Computed values

MoF6* dissociation into MoF5* and F* on the Si-terminated (112) surface of tetragonal MoSi2 with 7.3 preadsorbed H atoms per nm² (1.24 nm² cell) was studied in optB88-vdW//rev-vdW-DF2 (remark: the same calculation in rev-vdW-DF2 missed its lab check on clean surfaces' barriers; the surface itself rearranges; the layer rearranges into a higher form than its reference, and a lower one may exist; the saddle is mainly another motion than the bond's breaking; the clean surface's value is doubtful), where its ΔE_a,app (covered − clean), with gas-phase reference states equals 0.50 eV.
Within rev-vdW-DF2, the reaction Ru(cyclo[CCHCHCHCHCH])(chd)* → Ru(chd)* + cyclo[CCHCHCHCHCH]* on Ru(0001) precovered with 7.5 CO per nm² (1.59 nm² cell, chd: 1,3-cyclohexadiene) (remark: this method missed its lab check on clean surfaces' barriers; the clean surface's cell may differ in width) is found to have a ΔE_a,app (covered − clean), with gas-phase reference states of 0.58 eV.
the surface reaction TiCl3_ad → TiCl2_ad + Cl_ad on Si-precovered, Si-terminated C54-TiSi2(111) (13.2 Si_ad nm⁻²) (1.36 nm² cell) was studied in rev-vdW-DF2 (remark: this method missed its lab check on clean surfaces' barriers; the search may have missed a lower arrangement of the layer; the clean surface's value is doubtful), where its ΔE_a,app (covered − clean), with gas-phase reference states equals 0.29 eV.
the reaction Mo((CH3)3CN)2(N(CH3)2)2* → Mo(CH3C(CH2)(CH3)N)((CH3)3CN)(N(CH3)2)2* + H* on Mo(110) precovered with 14.3 Zn per nm² (1.75 nm² cell) was studied in optB88-vdW//rev-vdW-DF2 (remark: the same calculation in rev-vdW-DF2 missed its lab check on clean surfaces' barriers; it binds differently on the clean surface), where its ΔE_a,app (covered − clean), with gas-phase reference states equals 4.32 eV.
Within RPBE//rev-vdW-DF2, the reaction Cu(dmap)2* → Cu(CH3N(CH3)CH2CH(CH2)O)(dmap)* + H* on Al-terminated θ-CuAl2(001) precovered with 1.6 dmap per nm² (1.83 nm² cell, dmap: 1-dimethylamino-2-propoxide) (remark: the surface itself rearranges; the layer rearranges into a higher form than its reference, and a lower one may exist; a lower path, on which other bonds change too, may exist; it binds differently on the clean surface) is found to have a ΔE_a,app (covered − clean), with gas-phase reference states of 3.11 eV.
Within optB88-vdW//rev-vdW-DF2, the surface reaction H2O(ads) + Cl(ads) → HCl(ads) + OH(ads) on Rh(111) bearing 6.0 preadsorbed Cl per nm² (1.01 nm² cell) (remark: the same calculation in rev-vdW-DF2 missed its lab check on clean surfaces' barriers; the barrier may be too high, as the path starts above the reactants' lowest state; the clean surface's value is doubtful) is found to have a ΔE_a,app (covered − clean), with gas-phase reference states of 0.40 eV.
Within r2SCAN+rVV10//rev-vdW-DF2, the reaction Ir(EtCp)(chd)* → Ir(cyclo[C(CHCH3)CHCHCHCH])(chd)* + H* on Ir(111) precovered with 7.4 O per nm² (1.61 nm² cell, chd: 1,3-cyclohexadiene) (remark: the same calculation in rev-vdW-DF2 missed its lab check on clean surfaces' barriers; the barrier may be too high, as the path starts above the reactants' lowest state; it binds differently on the clean surface) is found to have a ΔE_a,app (covered − clean), with gas-phase reference states of 0.54 eV.
Within RPBE//rev-vdW-DF2, the reaction Si3H8* → SiH3SiH2SiH2* + H* on Ni/Si-terminated NiSi(111) precovered with 2.6 Si per nm² (1.16 nm² cell) (remark: it binds differently on the clean surface) is found to have a ΔE_a,app (covered − clean), with gas-phase reference states of 0.71 eV.
the reaction NiCl* → Ni* + Cl* on Al/Ni-terminated NiAl(110) precovered with 7.5 Al(CH3) per nm² (0.94 nm² cell) was studied in optB88-vdW//rev-vdW-DF2 (remark: the same calculation in rev-vdW-DF2 missed its lab check on clean surfaces' barriers; the barrier may be too high, as the path starts above the reactants' lowest state; the layer rearranges into a higher form than its reference, and a lower one may exist; a reactant or product has no intact minimum), where its ΔE_a,app (covered − clean), with gas-phase reference states equals 0.40 eV.